cubic AlP, Na at the Al position (Na_Al) by DD-RSH-CAM -> Na dopant offset from the lattice site at q = +1 0.12 Å